ordinary-density a-SiO2 constructed with a bond-switching algorithm, one N2 molecule, closest guest–host pair N···O at 2.53 Å, in one cell's bottleneck, bounded by a ring of 7 Si plus 7 O and centred 2.32 Å from the nearest atom of the glass without the guest
functional: r²SCAN on r²SCAN+rVV10 geometries
remark: the same calculation in r2SCAN+rVV10 missed its lab check on average over such films; the glass is a bond-switching model
barrier to permeation (highest point of the easiest path through the glass, relative to the free gas): 1.27 eV
barrier to diffusion (highest point of the easiest path through the glass, relative to the lowest site): 1.35 eV